2H-tungsten diselenide [P6₃/mmc], Mo–vacancy complex (MoW–VSe), 2H polytype, at the measured lattice, charge 0, atom: Se with 1 Mo at 2.49 Å and 2 W at 2.49 Å, 2.5 Å from the defect | r2SCAN ΔSCF (remark: such values missed their lab check, which had only other elements) | ΔBE(Se 3d) vs. defect-free bulk: -0.12 eV | initial-state contribution to the Se 3d core-level shift relative to the perfect crystal: -0.11 eV | screening contribution to the Se 3d binding-energy shift with respect to the pristine crystal: -0.01 eV